[r²SCAN+rVV10//rev-vdW-DF2] CHOH adsorbed on Rh(211) precovered with 1.7 acac per nm², 1.78 nm² cell, acac: acetylacetonate (remark: the same calculation in rev-vdW-DF2 missed its lab check on clean surfaces; the slab's lower magnetic state isn't used): formation energy (against CH4(g), H2O(g) and H2(g)) = 0.76 eV
[RPBE//rev-vdW-DF2] MoF adsorbed on F-precovered (5.9 nm⁻²) Si-terminated Mo3Si(110), 1.35 nm² of surface per periodic cell (remark: the same calculation in rev-vdW-DF2 missed its lab check on clean surfaces; the layer rearranges into a higher form than its reference, and a lower one may exist): formation energy (against Mo(s), HF(g) and H2(g)) = 0.67 eV, change in adsorption energy from the clean surface (positive if weaker) = 1.08 eV
[r²SCAN+rVV10//rev-vdW-DF2] cyclo[C(CHCH)CHCHCHCH]* on Al-terminated Ni2Al3(10-11) (remark: the same calculation in rev-vdW-DF2 missed its lab check): formation energy (against CH4(g) and H2(g)) = 7.41 eV
[optB88-vdW//rev-vdW-DF2] Al(Me-amd)(C2H5) adsorbed on Al/Cu-terminated η2-CuAl(001) (axes b < c < a), Me-amd: N,N'-dimethylacetamidinate (remark: the same calculation in rev-vdW-DF2 missed its lab check): formation energy (against Al(s), CH4(g), NH3(g) and H2(g)) = 2.20 eV
[optB88-vdW//rev-vdW-DF2] Rh(CO) on Al/Rh-terminated RhAl(110) with 5.9 preadsorbed Al(CH3) per nm², 1.01 nm² of surface per periodic cell (remark: the same calculation in rev-vdW-DF2 missed its lab check on clean surfaces): formation energy (against Rh(s), CH4(g), H2O(g) and H2(g)) = -0.36 eV, change in adsorption energy from the clean surface (positive if weaker) = -1.93 eV
[DFT-r2SCAN] near-interface Ga vacancy in a pseudomorphic Al0.25Ga0.75N/GaN(0001) heterostructure, GaN side of interface 1, 3.6 Å in, Ga-face GaN(0001) in contact with Al0.25Ga0.75N, bonded to 4 N, E_F at VBM of GaN, against α-Ga (remark: one site in one model; a broken-symmetry spin state; not checked against measurements): formation energy (charge +1) = 7.39 eV
[DFT-r2SCAN] Zn substituting for Hf near the a-HfO2/a-InGaZn4O7 interface, 1.7 Å inside a-HfO2 from interface #1, 7 oxygen neighbours, Fermi level at the amorphous InGaZn4O7 VBM, relative to bulk hcp Zn and hcp Hf (remark: one site in one model; includes a wider rearrangement of the stack; not checked against measurements): formation energy (charge -1) = 9.93 eV
[r²SCAN+rVV10//rev-vdW-DF2] COOH adsorbed on Ru(0001) precovered with 2.0 CH2CHCHCH2 per nm², 1.02 nm² cell (remark: the same calculation in rev-vdW-DF2 missed its lab check on clean surfaces): formation energy (against H2O(g), CH4(g) and H2(g)) = 0.95 eV, change in adsorption energy from the clean surface (positive if weaker) = -0.16 eV